DFT results

## Nb2RuAl3 (No. 194)
optB88-vdW results
D(E) averaged from about 0.4 eV below to about 0.4 eV above E_F: 0.675 states/eV per atom